Task: estimate the r2SCAN meta-GGA result for In$_2$Sc (space group Pnma).
Answer: Sc-site V$_{zz}$ -0.65 ×10²¹ V/m², EFG asymmetry (Sc) 0.50, absolute value of eQV_zz/h at the scandium nucleus 3.43 MHz and highest Sc NQR frequency 0.717 MHz

Task: estimate the r2SCAN meta-GGA result for Ca$_4$O$_6$Pt (space group R-3c).
Answer: O-site V$_{zz}$ 11.8 ×10²¹ V/m², EFG asymmetry (O) 0.16, absolute value of eQV_zz/h at the oxygen nucleus 7.28 MHz and highest O NQR frequency 2.17 MHz

Q: What does r2SCAN meta-GGA give for Sc2AuZn (space group P4/mmm)?
A: The Sc-site V$_{zz}$ is 0.14 ×10²¹ V/m², the EFG asymmetry (Sc) is 0.00, the absolute value of eQV_zz/h at the scandium nucleus is 0.748 MHz, the highest Sc NQR frequency is 0.160 MHz, the Zn-site V$_{zz}$ is 2.53 ×10²¹ V/m² and the EFG asymmetry (Zn) is 0.00.

Q: What does r2SCAN meta-GGA give for Ge$_3$Pt$_4$SbY$_2$ (space group P-4m2)?
A: The Y-site V$_{zz}$ is 3.01 ×10²¹ V/m², the EFG asymmetry (Y) is 0.12, the Sb-site V$_{zz}$ is -10.6 ×10²¹ V/m², the EFG asymmetry (Sb) is 0.00, the absolute value of eQV_zz/h at the antimony nucleus is 139 MHz and the highest Sb NQR frequency is 41.7 MHz.

Q: What does r2SCAN meta-GGA give for Ti2W (space group P-3m1)?
A: The Ti-site V$_{zz}$ is 0.27 ×10²¹ V/m², the EFG asymmetry (Ti) is 0.00, the absolute value of eQV_zz/h at the titanium nucleus is 1.64 MHz, the highest Ti NQR frequency is 0.351 MHz, the W-site V$_{zz}$ is -16.3 ×10²¹ V/m² and the EFG asymmetry (W) is 0.00.

Q: What does r2SCAN meta-GGA give for O$_9$RaSi$_3$Zr (space group P-6c2)?
A: The Ra-site V$_{zz}$ is 33.2 ×10²¹ V/m², the EFG asymmetry (Ra) is 0.00, the Zr-site V$_{zz}$ is -0.52 ×10²¹ V/m², the EFG asymmetry (Zr) is 0.00, the absolute value of eQV_zz/h at the zirconium nucleus is 2.22 MHz and the highest Zr NQR frequency is 0.666 MHz.

Q: What does r2SCAN meta-GGA give for KO$_5$Sr$_2$Ta (space group Immm)?
A: The K-site V$_{zz}$ is 3.14 ×10²¹ V/m², the EFG asymmetry (K) is 0.03, the absolute value of eQV_zz/h at the potassium nucleus is 4.58 MHz, the highest K NQR frequency is 2.29 MHz, the Sr-site V$_{zz}$ is 6.28 ×10²¹ V/m² and the EFG asymmetry (Sr) is 0.52.

Task: estimate the r2SCAN meta-GGA result for GeLa$_{12}$Ni$_6$ (space group Im-3).
Answer: La-site V$_{zz}$ -5.67 ×10²¹ V/m², EFG asymmetry (La) 0.61, absolute value of eQV_zz/h at the lanthanum nucleus 28.2 MHz, highest La NQR frequency 5.81 MHz, Ni-site V$_{zz}$ 6.93 ×10²¹ V/m² and EFG asymmetry (Ni) 0.45

Q: What does r2SCAN meta-GGA give for Mn$_2$Se$_4$Ti (space group Cm)?
A: The Ti-site V$_{zz}$ is -1.61 ×10²¹ V/m², the EFG asymmetry (Ti) is 0.59, the absolute value of eQV_zz/h at the titanium nucleus is 9.61 MHz and the highest Ti NQR frequency is 1.98 MHz.

Q: What does r2SCAN meta-GGA give for AgIn$_3$LaPt$_2$Y$_2$ (space group Amm2)?
A: The Ag-site V$_{zz}$ is 4.42 ×10²¹ V/m² and the EFG asymmetry (Ag) is 0.16.

Task: estimate the r2SCAN meta-GGA result for LaYRhGa (space group Amm2).
Answer: La-site V$_{zz}$ 17.5 ×10²¹ V/m², EFG asymmetry (La) 0.28, absolute value of eQV_zz/h at the lanthanum nucleus 87.3 MHz, highest La NQR frequency 18.6 MHz, Y-site V$_{zz}$ -3.85 ×10²¹ V/m² and EFG asymmetry (Y) 0.56

Task: estimate the r2SCAN+rVV10 result for BaBr$_6$Ce (space group Cc).
Answer: Ba-site V$_{zz}$ 4.13 ×10²¹ V/m², EFG asymmetry (Ba) 0.24, absolute value of eQV_zz/h at the barium nucleus 23.6 MHz, highest Ba NQR frequency 11.9 MHz, Ce-site V$_{zz}$ 6.37 ×10²¹ V/m² and EFG asymmetry (Ce) 0.56

Task: estimate the r2SCAN+rVV10 result for C$_{14}$H$_{16}$N$_2$O (space group P-1).
Answer: O-site V$_{zz}$ -13.2 ×10²¹ V/m², EFG asymmetry (O) 0.48, absolute value of eQV_zz/h at the oxygen nucleus 8.16 MHz and highest O NQR frequency 2.35 MHz

Q: What does r2SCAN meta-GGA give for C$_3$HfTi$_5$ (space group C2/m)?
A: The Hf-site V$_{zz}$ is 40.5 ×10²¹ V/m², the EFG asymmetry (Hf) is 0.80, the absolute value of eQV_zz/h at the hafnium nucleus is 3297 MHz and the highest Hf NQR frequency is 658 MHz.

Task: estimate the r2SCAN meta-GGA result for ordered AgGa$_{0.5}$Al$_{0.5}$O$_2$ (space group I-4).
Answer: Ga-site V$_{zz}$ -0.27 ×10²¹ V/m², EFG asymmetry (Ga) 0.00, absolute value of eQV_zz/h at the gallium nucleus 1.12 MHz, highest Ga NQR frequency 0.559 MHz, Al-site V$_{zz}$ 0.012 ×10²¹ V/m² and EFG asymmetry (Al) 0.00

Q: What does r2SCAN+rVV10 give for C$_2$H$_5$Cl (space group P2$_1$/c)?
A: The Cl-site V$_{zz}$ is 33.2 ×10²¹ V/m², the EFG asymmetry (Cl) is 0.02, the absolute value of eQV_zz/h at the chlorine nucleus is 65.6 MHz and the highest Cl NQR frequency is 32.8 MHz.